Computed values

[hybrid DFT (HSE06)] hexagonal La2O3 in P-3m1, trigonal, Cu(La) center, net spin moment: 1 μB for charge -1, 0 μB for charge -2 (remark: it has rearranged away from the named sites; the host also self-traps holes; such energies were too low in their lab check): vertical emission energy for radiative hole capture at charge state -2 = 0.87 eV, optical ionization energy (vertical) for hole detrapping from charge -1 = 4.58 eV